DFT results

Q: What does HSE06-D3(BJ)//r2SCAN+rVV10 give for the reaction C2H3O2* + N2H4 → AcOH + NHNH2* at a full inhibitor layer of acetic acid (bound by AcOH + OH* → C2H3O2* + H2O; 0.7 per nm²) on methylated a-SiO<sub>2</sub> (SiOCH model) with 2.8 Si-CH<sub>3</sub> and 1.4 OH per nm² (cell footprint 1.45 nm²) (remark: r2SCAN+rVV10 missed its lab check on layers' densities and losses; one patch of a glass that a learned potential made; the slab may have a lower form)?
A: The reaction energy (from the separated reactants to the adsorbed products) is -0.07 eV, the reaction energy (from the separated reactants to the separated products) is 0.37 eV and the desorption energy of the gaseous product is 0.44 eV.

Q: What does RPBE//r2SCAN+rVV10 give for the reaction C2H2N3* + H2 → triazole + H* at a full inhibitor layer of 1,2,4-triazole (bound by triazole → C2H2N3* + ½ H2; 5.4 per nm²) on clean Cu(111) (cell footprint 1.48 nm²) (remark: r2SCAN+rVV10 missed its lab check on layers' densities and losses)?
A: The reaction energy (from the separated reactants to the adsorbed products) is 0.08 eV, the reaction energy (from the separated reactants to the separated products) is -0.80 eV and the desorption energy of the gaseous product is -0.88 eV.

Q: What does optB88-vdW//r2SCAN+rVV10 give for the reaction [C4H9S]* + GaMe3 → Me* + [C4H9S]GaMe2 (GaMe3 = trimethylgallium) at a full inhibitor layer of butanethiol (bound by BuSH + OH* → C4H9S* + H2O; 3.3 per nm²), less one molecule per cell, on OH-terminated amorphous HfO<sub>2</sub> (6.7 OH nm⁻²) (cell footprint 1.19 nm²) (remark: not checked against measurements; one patch of a glass that a learned potential made)?
A: The reaction energy (from the separated reactants to the separated products) is 1.87 eV.

Task: estimate the r2SCAN+rVV10 result for the reaction MoO2Cl2 → MoO2Cl* + Cl* at a full inhibitor layer of phenylphosphonic acid (bound by PhPO3H2 → PC6H6O3* + ½ H2; 2.0 per nm²) on clean Mo(110) (cell footprint 1.54 nm²) (remark: not checked against measurements; other bonds change too).
Answer: reaction energy (from the separated reactants to the adsorbed products) -2.07 eV

Q: What does ωB97M-V//r2SCAN+rVV10 give for the reaction N-H* + Ru(dmbd)(CO)3 → N-Ru(CO)3(dmbd·H)* (Ru(dmbd)(CO)3 = tricarbonyl(2,3-dimethylbutadiene)ruthenium) on F/NH-terminated amorphous Si<sub>3</sub>N<sub>4</sub> (4.3 F nm⁻², 4.3 NH nm⁻²) (cell footprint 1.16 nm²) (remark: not checked against measurements; its edge-sharing tetrahedra may be unusually reactive; one patch of a glass that a learned potential made; the slab has a lower form)?
A: The reaction energy (from the separated reactants to the adsorbed products) is -0.24 eV.

Task: estimate the HSE06-D3(BJ)//r2SCAN+rVV10 result for the reaction O-[C3H9Si]* + Hf(NMe2)4 → O-Hf(NMe2)3* + [C3H9Si]NMe2 (Hf(NMe2)4 = tetrakis(dimethylamido)hafnium) at a full inhibitor layer of (dimethylamino)trimethylsilane (bound by SiMe3(NMe2) + H* → SiC3H9* + C2H7N; 2.8 per nm²) on wurtzite CoO(0001) with 5.7 bridging OH per nm² (a model of cobalt's native oxide) (1.40 nm² cell) (remark: not checked against measurements; other bonds change too).
Answer: reaction energy (from the separated reactants to the separated products) 0.09 eV

Q: What does rev-vdW-DF2//r2SCAN+rVV10 give for the reaction Si-H* + Hf(NEtMe)4 → Si-Hf(NEtMe)3* + HNEtMe (Hf(NEtMe)4 = tetrakis(ethylmethylamido)hafnium) on Si(100)-(2×1), with one NH2 and one H on each dimer, and every NH2 on the same side of the row (1.18 nm² cell) (remark: not checked against measurements)?
A: The reaction energy (from the separated reactants to the adsorbed products) is -0.17 eV, the reaction energy (from the separated reactants to the separated products) is 0.09 eV, the reaction energy (from the separated reactants to the separated products, with the surface annealed) is -0.35 eV and the desorption energy of the gaseous product is 0.26 eV.

Q: What does r2SCAN+rVV10 give for the reaction MoO2Cl2 → MoOCl2* + O* at a full inhibitor layer of ethanol (bound by EtOH → C2H5O* + ½ H2; 6.7 per nm²), less one molecule per cell, on clean W(110) (cell footprint 1.48 nm²) (remark: not checked against measurements; other bonds change too; the reference layer relaxed to a lower form)?
A: The reaction energy (from the separated reactants to the adsorbed products) is -4.24 eV.

Q: What does r2SCAN+rVV10 give for the reaction CCTBA → Co2(CO)5(C6H10)* + CO* (CCTBA = dicobalt hexacarbonyl tert-butylacetylene) at a full inhibitor layer of aniline (bound by aniline → C6H6N* + ½ H2; 1.9 per nm²) on clean Ru(0001) (cell footprint 1.57 nm²) (remark: not checked against measurements; other bonds change too)?
A: The reaction energy (from the separated reactants to the adsorbed products) is -4.68 eV.

Task: estimate the r2SCAN+rVV10 result for the reaction MoO2(acac)2 → C10H13MoO6* + H* (by C-H scission, with the H going to the surface's N; MoO2(acac)2 = bis(acetylacetonato)dioxomolybdenum) on bare TiN(100) (1.78 nm² cell) (remark: not checked against measurements).
Answer: reaction energy (from the separated reactants to the adsorbed products) -4.81 eV

Task: estimate the optB88-vdW//r2SCAN+rVV10 result for the reaction Ta(NMe2)5 → Ta(NMe2)4* + NMe2* (Ta(NMe2)5 = pentakis(dimethylamido)tantalum) at a full inhibitor layer of bis(dimethylamino)dimethylsilane (bound by SiMe2(NMe2)2 → SiC4H12N* + C2H6N*; 1.3 per nm²) on bare cubic-phase TaN(100) with a distortion (cell footprint 1.54 nm²) (remark: not checked against measurements; a product has no bond to the surface, and might desorb; its electronic state is in doubt; the ideal slab's distortion is peculiar to this cell).
Answer: reaction energy (from the separated reactants to the adsorbed products) -0.39 eV

Task: estimate the optB88-vdW//r2SCAN+rVV10 result for the reaction RuCp2 → C10H9Ru* + H* (by C-H scission; RuCp2 = bis(cyclopentadienyl)ruthenium) on bare WC(0001), ending in W (0.88 nm² cell) (remark: not checked against measurements).
Answer: reaction energy (from the separated reactants to the adsorbed products, with the surface annealed) -2.94 eV

Task: estimate the r2SCAN+rVV10 result for the reaction MoO2Cl2 → MoOCl2(H)* + O* (in which the surface's Si-Ge bond parts, with what it took from the surface in brackets) at a full inhibitor layer of (dimethylamino)trimethylsilane (bound by SiMe3(NMe2) + H* → SiC3H9* + C2H7N; 3.3 per nm²), less one molecule per cell, on Si0.5Ge0.5(100), with OH on each dimer's Si and H on its Ge, on alternate sides of the row (1.22 nm² cell) (remark: not checked against measurements; one random arrangement of the alloy; other bonds change too).
Answer: reaction energy (from the separated reactants to the adsorbed products) -1.07 eV

Task: estimate the r2SCAN+rVV10 result for the reaction O-[C5H13O2Si]* + MoCl5 → O-MoCl4* + [C5H13O2Si]Cl at a full inhibitor layer of trimethoxy(propyl)silane (bound by Si(nPr)(OMe)3 + H* → SiC5H13O2* + CH4O; 2.0 per nm²), less one molecule per cell, on amorphous WO<sub>3</sub> with 4.1 OH/nm² (model of the native oxide on W) (cell footprint 1.46 nm²) (remark: not checked against measurements; one patch of a glass that a learned potential made).
Answer: reaction energy (from the separated reactants to the adsorbed products) -0.35 eV

Task: estimate the RPBE//r2SCAN+rVV10 result for the reaction MoCl5 → MoCl4* + Cl* on Co(0001), with a full layer of H in fcc hollows (0.84 nm² cell) (remark: not checked against measurements; a product has no bond to the surface, and might desorb).
Answer: reaction energy (from the separated reactants to the adsorbed products) 0.98 eV

Q: What does r2SCAN+rVV10 give for the reaction Mo(PhEt)2 → MoC8H10(H)* + C8H10* (addition of the surface's O-H to its PhEt ligand and its Mo, with what it took from the surface in brackets, in which further bonds part too; Mo(PhEt)2 = bis(ethylbenzene)molybdenum) on OH-terminated amorphous InGaZnO<sub>4</sub> (6.9 OH nm⁻²) (cell footprint 1.16 nm²) (remark: not checked against measurements; one patch of a glass that a learned potential made; the slab has a lower form)?
A: The reaction energy (from the separated reactants to the adsorbed products, with the surface annealed) is -0.73 eV.

Q: What does HSE06-D3(BJ)//r2SCAN+rVV10 give for the reaction Mo(PhEt)(PhEt·H)* + H2 → Mo(PhEt·H)(H2)* + PhEt on a-Al<sub>2</sub>O<sub>3</sub>/O-Mo(PhEt)(PhEt·H)* with 7.2 OH nm⁻², formed via O-H* + Mo(PhEt)2 → O-Mo(PhEt)(PhEt·H)* (cell footprint 2.22 nm²) (remark: not checked against measurements; one patch of a glass that a learned potential made; the slab has a lower form)?
A: The reaction energy (from the separated reactants to the separated products) is 2.09 eV.

Q: What does ωB97M-V//r2SCAN+rVV10 give for the reaction [C2H5O]* + Ru(tmm)(CO)3 → [C2H5O]Ru(tmm)(CO)2* + CO (Ru(tmm)(CO)3 = tricarbonyl(trimethylenemethane)ruthenium) at a full inhibitor layer of ethanol (bound by EtOH + OH* → C2H5O* + H2O; 4.5 per nm²) on hydroxylated monoclinic ZrO2(-111), with 4.5 bridging OH per nm² (1.33 nm² cell) (remark: not checked against measurements)?
A: The reaction energy (from the separated reactants to the adsorbed products) is 1.01 eV and the reaction energy (from the separated reactants to the separated products) is 1.02 eV.

Task: estimate the rev-vdW-DF2//r2SCAN+rVV10 result for the reaction Ru(dmbd)(CO)2* + H2 → Ru(dmbd)(CO)2(H2) (which leaves the surface) on amorphous MoO3 with 4.1 OH per nm² (a model of molybdenum's native oxide), carrying the product of Ru(dmbd)(CO)3 → Ru(dmbd)(CO)2* + CO (cell footprint 1.46 nm²) (remark: not checked against measurements; one patch of a glass that a learned potential made; the precursor's own reaction is doubtful).
Answer: reaction energy (from the separated reactants to the separated products) 1.24 eV

Q: What does rev-vdW-DF2//r2SCAN+rVV10 give for the reaction MoH(C5H5)2* + H2 → MoH2(C5H5)* + CpH on amorphous TiO<sub>2</sub> at 4.1 OH·nm⁻² bearing the O-MoH(C<sub>5</sub>H<sub>5</sub>)<sub>2</sub>* species left when Cp2MoH2 reacts with O-H* and gives off H<sub>2</sub> (cell footprint 1.46 nm²) (remark: not checked against measurements; one patch of a glass that a learned potential made; the reference surface relaxed to a lower form; the surface rearranged as it relaxed)?
A: The reaction energy (from the separated reactants to the adsorbed products) is 0.25 eV, the reaction energy (from the separated reactants to the separated products) is 1.07 eV and the desorption energy of the gaseous product is 0.82 eV.

Q: What does HSE06-D3(BJ)//r2SCAN+rVV10 give for the reaction Co(C5H5)* + H2 → CoH(C5H5)* + H* (with that H on an atom that held the fragment) on Cu2O(100) with 5.6 bridging OH per nm² (a model of copper's native oxide), carrying the product of O-H* + CoCp2 → O-Co(C5H5)* + CpH (cell footprint 1.43 nm²) (remark: not checked against measurements; the precursor's own reaction is doubtful)?
A: The reaction energy (from the separated reactants to the adsorbed products, with the surface annealed) is -0.43 eV.

Task: estimate the HSE06-D3(BJ)//r2SCAN+rVV10 result for the reaction [C6H6N]* + HfCl4 → Cl* + [C6H6N]HfCl3 at a full inhibitor layer of aniline (bound by aniline + OH* → C6H6N* + H2O; 3.3 per nm²), less one molecule per cell, on (0001)-oriented hexagonal La<sub>2</sub>O<sub>3</sub> with a hydroxyl-terminated surface carrying 10.0 OH sites per nm² (cell footprint 1.20 nm²) (remark: not checked against measurements; the slab has a lower form; the surface has many forms, and lower ones may exist).
Answer: reaction energy (from the separated reactants to the separated products) -0.34 eV